Task: estimate the r2SCAN on HSE06 geometries result for the Hf-Ga pair (HfAl–GaAl) in w-AlN (q = 0, S = 1/2, approximately C1 symmetry).
Answer: total spin population on the Al atoms 0.34 electrons, total spin population on the Ga atoms 0.01 electrons, total spin population on the Hf atoms 0.31 electrons and total spin population on the N atoms 0.34 electrons

Task: estimate the r2SCAN on HSE06 geometries result for the vacancy-Ca pair (VO–CaAl) in corundum (Al2O3) (q = +2, S = 1/2, approximately C1 symmetry).
Answer: total spin population on the Al atoms -0.02 electrons, total spin population on the Ca atoms 0.00 electrons and total spin population on the O atoms 1.02 electrons